Simulation summary

| Compound | Symmetry | System | Theory | Remark | Result |
|---|---|---|---|---|---|
| tetragonal-phase (P4mm) PbTiO3(001) with MoO2-terminated SrMoO3(001) top and bottom contacts shorted together | - | 17 cation-containing layers, PbO facing the electrodes, cubic SrMoO3 perovskite strained into registry with the film, atomically abrupt, monodomain | r²SCAN+rVV10 | this method missed its lab check; sensitive to the k-mesh; carriers spilled into the film in r2SCAN+rVV10, so barriers and fields reflect a pinned band edge, not the interface; includes any change in the interface's bonding | electron barrier change ΔΦn upon polarization switching (away from the electrode minus toward it) 0.89 eV; change in electron barrier height on polarisation reversal (away from the electrode minus towards it, rescaled to a thick film) 1.19 eV; effective screening length λ_eff 0.057 angstrom |
| adsorbed WF6 on the hydroxylated (001) surface of monoclinic HfO2, with 7.6 bridging OH groups per nm² | - | coverage 0.95 × 10¹⁴ cm⁻², molecular state | r²SCAN+rVV10 | not checked against measurements | E_ads (negative for stable adsorption) -1.63 eV |
| free pair of neutral palladium and lanthanum atoms | - | lowest electronic state found, head-on collision, vs. center-of-mass energy | scalar-relativistic MP2 | not checked against measurements | r_min(E = 1000 eV) 0.723 angstrom |
| bare W(110) versus amorphous Si3N4 with 4.3 NH2 and 4.3 NH per nm² | - | initial uptake of tetrakis(dimethylamido)hafnium after the inhibitor acetylacetone (enol) (100 Pa; a full layer wherever it stays), precursor partial pressure 10 Pa | transition-state theory on optB88-vdW//r²SCAN+rVV10 (no better than guessing on published processes) | r2SCAN+rVV10 missed its lab check on sticking probabilities; first steps on ideal surfaces, not a film's selectivity; one patch of a glass that a learned potential made; the limits are for a further step that takes 1 s or no time; the slab has a lower form; this approach missed its lab check on selectivity; uptake on W(110) may be too high | lower limit of log10 r_uptake(W(110)) − log10 r_uptake(Si3N4) at 150 °C 42.6; lower limit of log10 r_uptake(W(110)) − log10 r_uptake(Si3N4) at 250 °C 34.4; lower limit of log10 r_uptake(W(110)) − log10 r_uptake(Si3N4) at 350 °C 28.9; upper limit of log10 of the uptake rate on W(110) over that on Si3N4 at 150 °C 47.3; upper limit of log10 of the uptake rate on W(110) over that on Si3N4 at 250 °C 38.3; upper limit of log10 of the uptake rate on W(110) over that on Si3N4 at 350 °C 32.1 |
| e + NiClBr → Cl + NiBr+ + 2e (dissociative ionization, gas phase) | - | - | PBE0-D3(BJ)//ωB97X-D3(BJ) | not checked against measurements; a ground state's spin is unsure | thermochemical reaction threshold ΔE(0 K) 12.64 eV |
| β-Si3N4(0001) with 6.0 NH2/nm² and 6.0 NH/nm² | - | band of the Si-C stretch of CH2 bonded to C and Si (mixed with the skeletal bend at Si bonded to C, two Cl and N; 2 modes per cell) at the reacting site after the step N-H* + Si(nPr)Cl3 → N-Si(nPr)Cl2* + HCl, A_cell = 1.5 nm² | r²SCAN+rVV10 | not checked against measurements; the product may have lower forms | IR intensity per cell with the field normal to the surface 2.0 km/mol |
| a-InGaZnO (In:Ga:Zn = 3:1:1) | - | O atom (bonded to 3 In and 1 Ga at 1.89 to 2.44 Å), non-defective cell, melt-quench realization 1 | HSE06 on r²SCAN geometries | such values missed their lab check; a learned potential made the glass | ¹⁷O NMR quadrupolar coupling parameter C_Q 2.11 MHz |
| Ru(0001) (clean surface) | - | Br atom (bonded to Ti, and to 3 Ru of the surface; one of 2 alike) of intact adsorbed TiBr4, 0.99 nm⁻² coverage | r²SCAN ΔSCF on r²SCAN+rVV10 geometries | its lab check passed, but had no case like this; partly dissociated, with a bond stretched by over 18% | EB(Br 3d5/2) (EF = 0, calibrated to one experimental line) 69.61 eV |
| monoclinic ZrO2 | #14 | P_Zr defect | r²SCAN with HSE06 band edges | this method missed its lab check | most positive thermodynamically stable charge state 1 e; q_min (lowest stable charge state) -1 e |
| SiO2(101) surface (α-cristobalite) bearing 4.9 OH/nm² as single silanols | - | reaction O-H* + Hf(OEt)4 → O-Hf(OEt)3* + EtOH (first ligand exchange), lateral cell area of 1.63 nm² | RPBE//r²SCAN+rVV10 | r2SCAN+rVV10 missed its lab check on barriers; no saddle was found; the barrier from the intact adsorbed state is unknown | overall activation energy, largest rise from any state to a later one, with desorption included 0.05 eV |
| gaseous Si(iPr)2 | - | name: diisopropylsilicon | ωB97M-V//ωB97X-D3(BJ) | not checked against measurements | adiabatic IP 7.33 eV |
| tetragonal (P42/nmc) phase of ZrO2 doped with Ga on 12.5% of cation sites, with 3.12% of the O sites vacant for charge compensation | - | +2% biaxial strain relative to the polar phase's (111) plane, lowest-energy orientation for this phase, one Zr28Ga4O62 SQS cell | r²SCAN+rVV10 | the tetragonal cell is distorted, and is tetragonal only on average | mean Born charge of gallium 3.33 e; mean Born charge of zirconium 5.30 e; mean Born charge of oxygen -2.61 e |
| AlN(10-10), with one F on each top Al and one H on each top N, after replacing 3.2 N per nm² by 3 F each | - | A = 0.93 nm² per surface cell | HSE06//r²SCAN+rVV10 | a rebuilt layer, which a real surface needn't reach | energy of the highest occupied electronic state in the slab's upper half, with the vacuum level at zero -9.66 eV; vacuum-referenced CBM projected on the upper half of the slab -4.42 eV |
| surface reaction MoOCl4_ad → MoOCl3_ad + Cl_ad on Si-terminated MoSi2(112) (tetragonal phase) in the presence of 19.4 coadsorbed Mo per nm² | - | lateral cell area: 1.24 nm² | r²SCAN+rVV10//rev-vdW-DF2 | the same calculation in rev-vdW-DF2 missed its lab check on clean surfaces' barriers; the saddle has no imaginary mode on a rigid slab; an earlier saddle may be higher; the clean surface's value is doubtful | TS energy shift, covered minus clean surface, gas-referenced -5.35 eV |
| the gas-phase reaction Ta3F15 → 3 TaF5 | - | - | r²SCAN+rVV10//PBE0-D3(BJ) | not checked against measurements | Δ_dissH(298 K) 213.3 kJ/mol |
| gaseous IrS3 | - | name: iridium trisulfide | ωB97M-V//ωB97X-D3(BJ) | not checked against measurements; unsure, as CCSD(T) disagrees; spin-contaminated; lacks the spin-orbit correction | adiabatic ionisation energy to the rearranged cation 8.72 eV |
| low-density a-InGaZnO4 (ρ = 5.53 g/cm³) | - | Zn atom (neighbours O at 1.93, 1.96, 1.97 and 2.09 Å; nearest metal In at 3.00 Å; 2.29 Å from the defect) at interstitial H (charge +1; as a hydroxyl; nearest metals Zn at 2.3 Å, Ga at 2.4 Å, Zn at 2.8 Å, Zn at 2.9 Å and Zn at 3.1 Å) | r²SCAN | not checked against measurements; a learned potential made the glass; without the cell's charged background, about 0.2 eV higher per unit of positive charge; with the core hole its sign may differ | initial-state Zn 1s core-level binding energy shift relative to the Zn average in the defect-free film 0.32 eV; initial-state Zn 1s core-level binding energy shift relative to the same atom in the defect-free structure 0.53 eV |
| Al self-diffusion in bulk fcc Al | - | - | RPBE | the same calculation in r2SCAN missed its lab check | Al vacancy formation energy 0.65 eV; energy of formation of an Al self-interstitial 2.84 eV |
| free pair of neutral molybdenum and silver atoms | - | lowest-lying state found, measured from the free-atom dissociation limit | scalar-relativistic CCSD(T) | not checked against measurements | interatomic potential at 1.6 Å 15.71 eV; interatomic potential at 2 Å 1.826 eV; interatomic potential at 2.2 Å -0.199 eV; interatomic potential at 2.4 Å -1.046 eV |
| amorphous Ga-Zn oxide (Ga:Zn = 2:1) | - | 13 non-hydroxyl O atoms (those within 4 Å of the defect) at interstitial H (charge -1; as a hydroxyl; nearest metals Ga at 2.5 Å, Ga at 2.5 Å, Zn at 2.6 Å, Zn at 2.7 Å and Ga at 3.1 Å) | r²SCAN | not checked against measurements; a learned potential made the glass; metals trap two of the electrons, and in HSE06 such forms are almost never as stable as charge +1; includes a lasting rearrangement of the glass; without the cell's charged background, about 0.2 eV higher per unit of positive charge | mean initial-state O 1s core-level shift (CLS) in binding energy vs. the same atoms without the defect -0.11 eV |
| a-HfO2 on a-InGaZn4O7 | - | model's only O atom bonded to two Hf, one In and one Zn in the amorphous HfO2 in a stack | PBEsol on HSE06 geometries | atoms' shifts narrowly missed their lab check; one small model of the interface; includes this model's interface dipole | initial-state O 1s core-level shift relative to the mean line inside amorphous InGaZn4O7 -0.40 eV |
| single Sn adatom on a freestanding 1T-SnS2 monolayer | - | - | HSE06 | such sites, shapes and spins missed their lab check | overall spin moment when the charge is +2 0.0 μB; overall spin moment when the charge is +1 1 μB; overall spin moment when the charge is 0 0.0 μB |
| TiN | Fm-3m | S trapped at a vacancy of Ti | PBEsol on rescaled r²SCAN geometries | not checked against measurements; the small cell strains the interstitial, raising its energy | log₁₀ cv for 50% S trapping at 100 °C (cv in vacancies per host atom) -35.6; log₁₀ cv for 50% S trapping at 400 °C (cv in vacancies per host atom) -20.1; log₁₀ cv for 50% S trapping at 800 °C (cv in vacancies per host atom) -12.9 |
| cubic indium arsenide InAs | #216 | Mg_In at the (111) intrinsic stacking fault, q = -1 | PBEsol on rescaled r²SCAN geometries (VASP) | not checked against measurements; uncertain by about 0.005 eV from the potential step across the fault | dopant segregation energy at the site closest to the fault plane, taken from the side of the polar fault with the lower dopant energy, negative values meaning segregation is favored 0.005 eV; dopant segregation energy at the most favorable site near the fault, taken from the side of the polar fault with the lower dopant energy, negative values meaning segregation is favored -0.006 eV |